* 4H-SiC (P63mc), Sc on Si's site, 4H polytype, quasi-cubic (k) Si site, charge -1, no free-carrier scattering, averaged over directions: r²SCAN + T-matrix and Boltzmann transport (remark: this method missed its lab check on dopants that give free carriers; the defect's scattering is probably a little low) kL (300 K, defect conc. 1e17 cm⁻³) 427 W/(m K), lattice thermal conductivity at 300 K for a defect concentration of 1 × 10¹⁸ cm⁻³ 417 W/(m K), lattice thermal conductivity κl (300 K, 1e19 defects/cm³) 352 W/(m K), lattice thermal conductivity at 300 K for a defect concentration of 1 × 10²⁰ cm⁻³ 214 W/(m K), 300 K lattice thermal conductivity at a defect density of 1E21 cm-3 95.3 W/(m K)
* IGZO (R3m), lanthanum-for-zinc substitution (LaZn), ordered structure, charge state +1, phonon-carrier scattering neglected, defect concentration 1×10²⁰ cm⁻³, directionally averaged: PBEsol (partly with r²SCAN force constants) + T-matrix and Boltzmann transport (remark: the same calculation in r2SCAN missed its lab check on dopants that give free carriers; the defect's scattering is probably a little low; the real, disordered material conducts heat much less well) lattice thermal conductivity κL at 300 K including only the force-constant perturbation of the defect 15.5 W/(m K)